First-principles data

crystal	symmetry	functional	result
Mg7ZnIn12	P-1, no. 2	DFT (r2SCAN)	cell volume per atom 24 A^3/atom
HfZr2Pd2Cu2As4	Pm	DFT (r2SCAN)	nearest-neighbour Cu–As distance 2.39 angstrom; nearest-neighbour Pd–As distance 2.48 angstrom; nearest-neighbour Zr–As distance 2.65 angstrom; nearest-neighbour Hf–As distance 2.74 angstrom
perovskite NaMnF3	-	r2SCAN+U	conduction-band effective mass 0.54 mₑ
TbHoO2(OH)2	Pm, no. 6	DFT (r2SCAN)	electron effective mass along b 0.40 mₑ; CB effective mass me* at 2° from the a* direction 0.49 mₑ; electron effective mass at 2° from the c axis 0.56 mₑ
KMgSb	P4/nmm	r2SCAN+rVV10	mean Bader basin volume V_Bader of K 24.2 Å^3; mean Bader basin volume V_Bader of Mg 7.8 Å^3; mean Bader basin volume V_Bader of Sb 62.2 Å^3
BaSrLa4O8	Pmc21, no. 26	DFT (r2SCAN)	m*_DOS (electrons) 1.1 mₑ; 300 K effective density of conduction-band states NC 2.8e+19 cm⁻³; energy of the next conduction band above the lowest one 0.23 eV; effective mass of a hole (m*h) 6.2 mₑ; hole DOS mass mdh 7.2 mₑ; NV (300 K) 4.9e+20 cm⁻³
SmCoC2	Cc	DFT (r2SCAN)	modulus of rigidity 93.4 GPa; elastic modulus (E) 238 GPa; Poisson ratio (ν) 0.28; density 7.75 g/cm³; bulk modulus −V(∂P/∂V) 175 GPa; universal elastic anisotropy index 0.25
NaLiNi(PO4)F	P21/c	r2SCAN+U	modulus of rigidity 49.3 GPa; elastic modulus (E) 126 GPa; Poisson ratio (ν) 0.28; density 3.54 g/cm³; bulk modulus −V(∂P/∂V) 95.8 GPa; universal elastic anisotropy index 0.12